formula; system; theory; remark; C 1s binding energy (referenced to the vacuum level of the adsorbate-free surface, calibrated to one measured line) [eV]
α-cristobalite SiO2(101) surface with 4.9 single silanol groups per nm²; "C atom (in a molecule with no bond to the surface; bonded to 3 H and C; one of 4 alike) of intact adsorbed Pd(acac)2, surface coverage 0.61 nm⁻²"; PBEsol ΔSCF on r²SCAN+rVV10 geometries; its lab check passed, but had no case like this; 290.68
amorphous HfO2 surface with OH at an areal density of 6.7 nm⁻²; "C atom (in C9H17N2Zr; bonded to H, 2 C and Zr; one of 5 alike) of the adsorbed product of the step O-H* + ZrCp(NMe2)3 → O-Zr(C5H5)(NMe2)2* + HNMe2, surface coverage 0.84 nm⁻²"; r²SCAN ΔSCF on r²SCAN+rVV10 geometries; "its lab check passed, but had no case like this; one small patch, and a learned potential made the glass; the product may have lower forms"; 288.92